Computed values

Al(CH3CH(CH2)CH3)Br2 adsorbed on Al/Sc-terminated Al3Sc(111)
functional: rev-vdW-DF2
nearest-neighbor distance from adsorbate Al to surface Al: 2.62 Å
shortest interfacial Al–Sc bond, adsorbate Al to surface Sc: 3.21 Å
shortest interfacial Br–Sc bond, adsorbate Br to surface Sc: 2.81 Å
shortest interfacial Br–Al bond, adsorbate Br to surface Al: 3.00 Å
r_max(Al–Br), adsorbate-internal bonds: 2.57 Å
intramolecular Al–C bond length of the adsorbed species: 1.99 Å

AlI4 adsorbed on Al-terminated θ-CuAl2(001)
functional: rev-vdW-DF2
remark: an adsorbate has partly split; some starts fell apart, so it may be short-lived
nearest-neighbor distance from adsorbate Al to surface Al: 2.54 Å
shortest interfacial I–Al bond, adsorbate I to surface Al: 2.72 Å
r_max(Al–I), adsorbate-internal bonds: 3.07 Å